Simulation summary

According to RPBE//rev-vdW-DF2, atomic hydrogen adsorbed on rhodium (211) with boron preadsorbed at 10.3 atoms/nm² (1.07 nm² surface supercell) (remark: the same calculation in rev-vdW-DF2 missed its lab check on clean surfaces) has a formation energy (against H2(g)) of -0.55 eV and a change in adsorption energy from the clean surface (positive if weaker) of -0.12 eV.
According to HSE06 (relaxed in HSE06), the Cl_O defect in a-Ga-Zn-O (Ga/Zn = 1/1) (site-averaged, Fermi level at the conduction band minimum (n-type limit), ½Cl2 and ½O2 references) (remark: a learned potential made the glass; not checked against measurements; some of its traps are shallow in r2SCAN, and may ionise in a larger cell) has a formation energy (charge -1) of 2.54 eV.
At the r²SCAN+rVV10 level, the W_Hf defect near the amorphous HfO2/1L WSe2 interface (2.7 Å into the amorphous HfO2 from interface 1, at a site bonded to 7 O, Fermi level at the VBM of monolayer WSe2, against bcc W and hcp Hf) (remark: one site in one model; includes a wider rearrangement of the stack; not converged with the cell's size; not checked against measurements) shows a formation energy (charge -1) of 8.41 eV.
At the HISS level, Ga_Hf defect near the interface between amorphous HfO2 and the amorphous InGaZn4O7 beneath it (1.2 Å into the amorphous HfO2 from interface 2, at a site bonded to 6 O, Fermi level at the VBM of amorphous InGaZn4O7, against α-Ga and hcp Hf) (remark: one site in one model; a hybrid's energy for a metal is a doubtful reference; not checked against measurements) shows a formation energy (charge +1) of 5.18 eV and a formation energy (charge 0) of 7.06 eV.
At the rev-vdW-DF2 level, CHCHCCHCCH adsorbed on Ir(100) (remark: this method missed its lab check) shows a formation energy (against CH4(g) and H2(g)) of 4.42 eV.
At the HSE06 level, V_C near the interface of Al2O3 on the 4H polytype of SiC, (0001) face (1.4 Å into the 4H-SiC from interface 1, the Si face, (0001), of 4H-SiC against Al2O3, at a site bonded to 4 Si, Fermi level at the VBM of 4H-SiC, against graphite) (remark: one site in one model; the defect moves or rebonds away from this site; not checked against measurements) shows a formation energy (charge +2) of 0.53 eV and a formation energy (charge +1) of 2.65 eV.
According to HSE06, Ga_As near the HfO2/GaAs(110) interface (7.3 Å into the GaAs from interface 1, the upper (110) face of GaAs against HfO2, at a site bonded to 4 Ga, Fermi level at the VBM of GaAs, against α-Ga and grey As) (remark: one site in one model; a hybrid's energy for a metal is a doubtful reference; not checked against measurements) has a formation energy (charge +2) of 3.05 eV, a formation energy (charge +1) of 2.68 eV, a formation energy (charge 0) of 2.68 eV, a formation energy (charge -1) of 3.05 eV and a formation energy (charge -2) of 3.73 eV.
According to HISS, a Si vacancy near the SiO2/SiC (4H) interface on the polar faces, structure model 3 (0.6 Å into the 4H-SiC from interface 1, the Si face, (0001), of 4H-SiC against SiO2, at a site bonded to 3 C + 1 O, Fermi level at the VBM of 4H-SiC, against Si) (remark: one site in one model; the defect moves or rebonds away from this site; includes a wider rearrangement of the stack; not checked against measurements) has a formation energy (charge 0) of 7.52 eV.
According to rev-vdW-DF2, Me-amd adsorbed on Co(0001) (Me-amd: N,N'-dimethylacetamidinate) (remark: this method missed its lab check) has a formation energy (against CH4(g), NH3(g) and H2(g)) of 3.15 eV.
According to HSE06, As on Al's site near the interface of Al2O3 on cation-terminated In0.5Ga0.5As(001) (3.2 Å into the amorphous Al2O3 from interface 1, the upper cation-terminated (001) face of In0.5Ga0.5As against Al2O3, at a site bonded to 4 O, Fermi level at the VBM of In0.5Ga0.5As, against grey As and fcc Al) (remark: one site in one model; not converged with the cell's size; a hybrid's energy for a metal is a doubtful reference; not checked against measurements) has a formation energy (charge 0) of 5.68 eV.
According to HSE06, H interstitial in the interfacial region of Al2O3 on In-terminated (001) InAs (2.0 Å into the InAs from interface 2, the lower cation-terminated (001) face of InAs against Al2O3, bonded to 1 As at charge +1, bonded to 1 In at charge -1, Fermi level at the VBM of InAs, against H2 molecules) (remark: one site in one model; not checked against measurements) has a formation energy (charge 0) of 0.94 eV and a formation energy (charge -1) of 1.40 eV.
According to DD-PBE0, interstitial Cl in amorphous Ga-Zn oxide (Ga:Zn = 1:2) (at a site where it rests at charge -1 as a chloride ion, with Cl bonded to Zn at 2.29 Å, Zn at 2.59 Å, Zn at 2.78 Å, Zn at 2.79 Å, Fermi level at the conduction band minimum, against ½Cl2) (remark: a learned potential made the glass; not checked against measurements; one site in one model; includes a lasting rearrangement of the glass) has a formation energy (charge -1) of -1.88 eV.
According to r²SCAN+rVV10//rev-vdW-DF2, adsorbed SiH3SiHSiH3 on iPr-amd-precovered (1.3 nm⁻²) Ni/Si-terminated NiSi(111) (1.54 nm² cell, iPr-amd: N,N'-diisopropylacetamidinate) (remark: the same calculation in rev-vdW-DF2 missed its lab check on clean surfaces; an adsorbed state may be short-lived) has a formation energy (against SiH4(g) and H2(g)) of -1.08 eV.
At the PBEsol on r²SCAN geometries level, a neutral Ir-site vacancy in IrSi (Pnma) (chemical potentials bounded by the elemental phases or spontaneous vacancy formation, competing compounds not considered) (remark: not checked against measurements) shows a formation energy (Ir-rich) of 1.80 eV and a formation energy (Si-rich) of 0.34 eV.
According to HISS, interstitial oxygen in amorphous indium gallium zinc oxide (In:Ga:Zn = 1:2:1) (at a site where it rests at charge 0 as a peroxide ion, with O bonded to In at 2.11 Å, In at 2.21 Å, and O bonded to Zn at 2.03 Å, Zn at 2.21 Å, In at 2.25 Å, Fermi level at the conduction band minimum, against ½O2) (remark: a learned potential made the glass; not checked against measurements, and a related check on crystals missed; one site in one model) has a formation energy (charge 0) of 0.38 eV and a formation energy (charge -2) of -1.87 eV.
At the RPBE//rev-vdW-DF2 level, AlClI adsorbed on Al-terminated D023-ZrAl3(110) (remark: the same calculation in rev-vdW-DF2 missed its lab check) shows a formation energy (against Al(s), HCl(g), HI(g) and H2(g)) of -2.88 eV.
At the r²SCAN+rVV10//rev-vdW-DF2 level, CH2 on Si-terminated Mo3Si(110) with a preadsorbed CH3 density of 7.4 × 10¹⁴ cm⁻² (1.35 nm² surface supercell) (remark: the same calculation in rev-vdW-DF2 missed its lab check on clean surfaces; the layer rearranges into a lower form than its reference) shows a formation energy (against CH4(g) and H2(g)) of 1.61 eV and a change in adsorption energy from the clean surface (positive if weaker) of 0.63 eV.
According to r²SCAN, interstitial F in amorphous In2O3 (at a site where it rests at charge -1 as a fluoride ion, with F bonded to In at 2.29 Å, In at 2.29 Å, In at 2.56 Å, Fermi level at the conduction band minimum, against ½F2) (remark: a learned potential made the glass; not checked against measurements; one site in one model) has a formation energy (charge -1) of -3.13 eV.
At the HISS level, O_i point defect near the interface of a-HfO2 on a-In3GaZn2O8 (4.3 Å into the amorphous In3GaZn2O8 from interface 2, bonded to 2 In + 2 Zn at charge +2, bonded to 3 In + 1 Zn at charge -2, Fermi level at the VBM of amorphous In3GaZn2O8, against O2 molecules) (remark: one site in one model; the defect moves or rebonds away from this site; not checked against measurements) shows a formation energy (charge +1) of -0.77 eV.
According to optB88-vdW//rev-vdW-DF2, CHCHCHCHC on the Al/Cu-terminated (101) facet of the θ phase of CuAl2 (remark: the same calculation in rev-vdW-DF2 missed its lab check) has a formation energy (against CH4(g) and H2(g)) of 6.23 eV.
At the rev-vdW-DF2 level, SiH2I adsorbed on Ru/Si-terminated CsCl-type RuSi(110) precovered with 5.1 I per nm² (0.97 nm² cell) (remark: this method missed its lab check on clean surfaces) shows a formation energy (against SiH4(g), HI(g) and H2(g)) of -1.41 eV and a change in adsorption energy from the clean surface (positive if weaker) of 0.89 eV.
According to optB88-vdW//rev-vdW-DF2, SiCl3 adsorbed at 1.9 PF3 nm⁻² precoverage on the Ni-terminated δ-Ni2Si(100) surface (axes b<a<c) (1.05 nm² surface supercell) (remark: the same calculation in rev-vdW-DF2 missed its lab check on clean surfaces) has a formation energy (against HCl(g), SiH4(g) and H2(g)) of -4.13 eV and a change in adsorption energy from the clean surface (positive if weaker) of -0.10 eV.
According to HSE06, O vacancy in amorphous In–Si–O with a cation ratio In:Si of 5:1 (mean of 4 O sites each with 3 In nearest neighbours, EF = E_CBM, ½O2 reference) (remark: a learned potential made the glass; not checked against measurements; some of its traps are shallow in r2SCAN, and may ionise in a larger cell) has a formation energy (charge 0) of 3.20 eV.
At the optB88-vdW//rev-vdW-DF2 level, atomic H adsorbed on Ru(10-15) precovered with 1.2 dmpd per nm² (1.69 nm² cell, dmpd: 2,4-dimethylpentadienyl) (remark: the same calculation in rev-vdW-DF2 missed its lab check on clean surfaces) shows a formation energy (against H2(g)) of -0.61 eV.